BaZrB2O6 (#176) / r2SCAN+rVV10 / net spin moment: 0.00 μB/atom
InAu2Er2 (#127) / DFT (r2SCAN) (remark: 4f moments left out) / net spin moment: 0.00 μB/atom